Calculated properties

crystal	symmetry	system	method	fractional coordination loss 1 − ⟨Z⟩/Z_bulk of the ideal cut (neighbors within 3.12 Å) [%]	fraction of undercoordinated atoms in the ideal bulk-cut structure [%]
AuAl2 (purple gold)	#225	freestanding NW (wire axis ∥ [100], D = 0.59 nm), Al6Au3 per period, 9 atoms in total	DFT (r2SCAN)	43	100